Simulation summary

We ran optB88-vdW//r2SCAN+rVV10 on bis(acetylacetonato)dicarbonylruthenium adsorbed on a full inhibitor layer of bis(dimethylamino)dimethylsilane (bound by SiMe2(NMe2)2 → SiC6H17N2* + ½ H2; 1.9 per nm²) on clean ruthenium (0001) surface (cell footprint 1.57 nm²) (remark: not checked against measurements) and found that its molecular adsorption energy (negative if bound) is -0.97 eV. When (cyclopentadienyl)tris(dimethylamido)hafnium adsorbed on a full inhibitor layer of butyltrihydroxysilane (bound by Si(nBu)(OH)3 → SiC4H11O3* + ½ H2; 5.4 per nm²) on bare W(110) (1.48 nm² cell) is calculated with optB88-vdW//r2SCAN+rVV10 (remark: not checked against measurements), the molecular adsorption energy (negative if bound) is -0.77 eV. We ran ωB97M-V//r2SCAN+rVV10 on (tert-butylimido)tris(dimethylamido)tantalum adsorbed on a full inhibitor layer of (dimethylamino)trimethylsilane (bound by SiMe3(NMe2) + H* → SiC3H9* + C2H7N; 2.8 per nm²) on amorphous SiO2 with 4.1 OH per nm² (1.45 nm² cell) (remark: not checked against measurements; one patch of a glass that a learned potential made; the slab has a lower form) and found that its molecular adsorption energy (negative if bound) is -0.79 eV. We ran optB88-vdW//r2SCAN+rVV10 on H2 adsorbed on amorphous TiO2 (4.1 OH/nm²) after O-H* + RuCp2 → O-Ru(C5H5)* + CpH (cell footprint 1.46 nm²) (remark: not checked against measurements; includes a rearrangement of the surface; one patch of a glass that a learned potential made) and found that its molecular adsorption energy (negative if bound) is -0.31 eV. We ran optB88-vdW//r2SCAN+rVV10 on tricarbonyl(trimethylenemethane)ruthenium adsorbed on F-terminated amorphous HfO2 (6.7 F nm⁻²) (cell footprint 1.19 nm²) (remark: not checked against measurements; one patch of a glass that a learned potential made; the slab has a lower form) and found that its molecular adsorption energy (negative if bound) is -1.08 eV. When MoCl5 adsorbed on a full inhibitor layer of aniline (bound by aniline → C6H6N* + ½ H2; 3.7 per nm²), less one molecule per cell, on clean copper (110) surface (cell footprint 1.08 nm²) is calculated with optB88-vdW//r2SCAN+rVV10 (remark: not checked against measurements), the molecular adsorption energy (negative if bound) is -3.29 eV. When Mo(CO)6 adsorbed on a full inhibitor layer of 1-octanethiol (bound by OctSH → C8H17S* + ½ H2; 5.6 per nm²) on pristine (100) surface of TiN (cell footprint 1.78 nm²) is calculated with optB88-vdW//r2SCAN+rVV10 (remark: not checked against measurements), the molecular adsorption energy (negative if bound) is -0.43 eV. We ran r2SCAN+rVV10 on H2 adsorbed on hydroxylated monoclinic ZrO2(-111), with 4.5 bridging OH per nm², carrying the product of O-H* + Mo(NtBu)2(NMe2)2 → O-Mo(NtBu)2(NMe2)* + HNMe2 (cell footprint 1.33 nm²) (remark: not checked against measurements) and found that its molecular adsorption energy (negative if bound) is -0.09 eV. When tris(acetylacetonato)ruthenium adsorbed on clean platinum (111) surface (cell footprint 1.67 nm²) is calculated with rev-vdW-DF2//r2SCAN+rVV10 (remark: this method missed its lab check on desorption; its electronic state is in doubt; the adsorbed molecule has a nearly broken bond), the molecular adsorption energy (negative if bound) is -2.26 eV. We ran HSE06-D3(BJ)//r2SCAN+rVV10 on H2 adsorbed on amorphous Si3N4 with 4.3 NH2 and 4.3 NH per nm², carrying the product of N-H* + Ru(cymene)(chd) → N-Ru(cymene)(chd·H)* (1.16 nm² cell) (remark: not checked against measurements; one patch of a glass that a learned potential made; the reference surface relaxed to a lower form; the slab has a lower form) and found that its molecular adsorption energy (negative if bound) is -0.14 eV. When trimethylindium adsorbed on a full inhibitor layer of aniline (bound by aniline + OH* → C6H6N* + H2O; 4.5 per nm²), less one molecule per cell, on a-Al2O3 with a surface OH coverage of 7.2 per nm² (cell footprint 1.11 nm²) is calculated with optB88-vdW//r2SCAN+rVV10 (remark: not checked against measurements; one patch of a glass that a learned potential made; the slab has a lower form), the molecular adsorption energy (negative if bound) is -1.23 eV. When methoxo(methyl)bis(methylcyclopentadienyl)hafnium adsorbed on H/4H-SiC(0001) (one H on every first-layer Si) (cell footprint 0.98 nm²) is calculated with HSE06-D3(BJ)//r2SCAN+rVV10 (remark: not checked against measurements; on the hexagonally stacked one of this polytype's two terraces), the molecular adsorption energy (negative if bound) is -0.82 eV.